DFT results

crystal  system  theory  remark  result
indium zinc oxide (amorphous, 1 In per 3 Zn)  In atom (bonded to 4 O; to 5 O without the defect; 2.46 Å from the defect) at an O vacancy holding two H (charge +2; as one H on metal and a hydroxyl; the missing O was bonded to 2 In and 2 Zn; nearest metals Zn at 1.8 Å, Zn at 2.3 Å, In at 2.5 Å, In at 2.6 Å and Zn at 2.8 Å)  HSE06 on r2SCAN geometries  such values missed their lab check, which had only other elements; a learned potential made the glass  C_Q(¹¹⁵In) -158 MHz
a-InGaZnO (In:Ga:Zn = 4:2:3)  In atom (bonded to 5 O; 3.95 Å from the defect) at interstitial H (charge -1; as H on metal; nearest metals In at 1.7 Å, In at 2.4 Å, In at 3.1 Å, Zn at 3.3 Å and Zn at 3.6 Å)  LAK on r2SCAN geometries  such values missed their lab check, which had only other elements; a learned potential made the glass; usually not the lowest form at this charge  C_Q(¹¹⁵In) 176 MHz
amorphous In-Zn oxide (In:Zn = 1:1)  In atom (bonded to 5 O; 3.76 Å from the defect) at an O vacancy holding two H (charge +2; as one H on metal and a hydroxyl; the missing O was bonded to 4 In; nearest metals In at 2.0 Å, In at 2.1 Å, In at 2.4 Å, In at 2.6 Å and In at 3.5 Å)  DFT-r2SCAN  such values missed their lab check, which had only other elements; a learned potential made the glass  C_Q(¹¹⁵In) 181 MHz; electric field gradient asymmetry parameter 0.40
amorphous In-Zn oxide (In:Zn = 5:1)  In atom (bonded to 6 O at 2.12 to 2.53 Å), defect-free, quenched sample 1  DFT-r2SCAN  such values missed their lab check, which had only other elements; a learned potential made the glass  C_Q(¹¹⁵In) 273 MHz; electric field gradient asymmetry parameter 0.26
a-InGaZnO (In:Ga:Zn = 3:1:2)  In atom (bonded to 5 O; 2.57 Å from the defect) at interstitial H (charge +1; as a hydroxyl; nearest metals Zn at 2.3 Å, Zn at 2.4 Å, In at 2.6 Å, In at 2.6 Å and In at 2.8 Å)  LAK on r2SCAN geometries  such values missed their lab check, which had only other elements; a learned potential made the glass  C_Q(¹¹⁵In) -246 MHz
amorphous In-Ga-Zn oxide (In:Ga:Zn = 2:3:1)  In atom (bonded to 6 O; 3.58 Å from the defect) at interstitial H (charge -1; as H on metal; nearest metals In at 1.8 Å, In at 2.1 Å, Ga at 2.9 Å, In at 3.0 Å and Ga at 3.4 Å)  LAK on r2SCAN geometries  such values missed their lab check, which had only other elements; a learned potential made the glass; usually not the lowest form at this charge  C_Q(¹¹⁵In) -281 MHz
indium gallium oxide (amorphous, 1 In per 1 Ga)  In atom (bonded to 6 O at 2.17 to 2.24 Å), quenched structure 3, no defects  LAK on r2SCAN geometries  such values missed their lab check, which had only other elements; a learned potential made the glass; the sign means little, as η is near 1  C_Q(¹¹⁵In) -141 MHz
low-density amorphous structure of InGaZnO4 at 4.75 grams per cubic centimetre  In atom (bonded to 5 O; 3.04 Å from the defect) at interstitial H (charge -1; as a hydroxyl; nearest metals Ga at 2.3 Å, Zn at 2.4 Å, In at 2.6 Å, Zn at 2.9 Å and In at 3.0 Å)  LAK on r2SCAN geometries  such values missed their lab check, which had only other elements; a learned potential made the glass; metals trap two of the electrons, and in HSE06 such forms are almost never as stable as charge +1  C_Q(¹¹⁵In) -142 MHz
a-InGaZnO (In:Ga:Zn = 1:3:2)  In atom (bonded to 6 O; 3.77 Å from the defect) at an O vacancy holding one H (charge +1; as H on metal; the missing O was bonded to 1 In and 3 Ga; nearest metals Ga at 1.6 Å, Ga at 2.3 Å, In at 2.4 Å, Ga at 2.5 Å and Ga at 3.1 Å)  DFT-r2SCAN  such values missed their lab check, which had only other elements; a learned potential made the glass  C_Q(¹¹⁵In) 152 MHz; electric field gradient asymmetry parameter 0.38
indium zinc oxide (amorphous, 2 In per 1 Zn)  In atom (bonded to 5 O; 2.54 Å from the defect) at an O vacancy holding two H (charge +2; as one H on metal and a hydroxyl; the missing O was bonded to 4 In; nearest metals In at 2.1 Å, In at 2.2 Å, In at 2.7 Å, In at 3.1 Å and In at 3.5 Å)  DFT-r2SCAN  such values missed their lab check, which had only other elements; a learned potential made the glass  C_Q(¹¹⁵In) -352 MHz; electric field gradient asymmetry parameter 0.48
a-InGaZnO (In:Ga:Zn = 2:1:1)  In atom (bonded to 5 O at 2.06 to 2.19 Å), quenched structure 5, no defects  r2SCAN with semicore states  such values missed their lab check, which had only other elements; a learned potential made the glass  C_Q(¹¹⁵In) 315 MHz
a-InGaZnO (In:Ga:Zn = 3:2:1)  In atom (bonded to 6 O; 3.83 Å from the defect) at an O vacancy holding one H (charge +1; as H on metal; the missing O was bonded to 2 In and 2 Ga; nearest metals In at 2.0 Å, Ga at 2.3 Å, In at 2.3 Å, Ga at 2.4 Å and In at 2.9 Å)  DFT-r2SCAN  such values missed their lab check, which had only other elements; a learned potential made the glass; the sign means little, as η is near 1  C_Q(¹¹⁵In) -335 MHz; electric field gradient asymmetry parameter 1